Computed values

Calculations on the W solute–vacancy exchange jump into a neighboring Ru site of Ru (ruthenium) [P63/mmc] (hop length 2.7 Å, hop vector (1, 1, 0) in units of the lattice vectors a, b, c) with PBEsol + a wind-force scattering model (remark: the same calculation in r2SCAN missed its lab check; its sign is often wrong in transition metals) yield an electromigration wind-force coefficient K, Z*_wind × ρ, with j parallel to the jump vector (negative = force in the direction of electron flow) of 145 micro-ohm cm.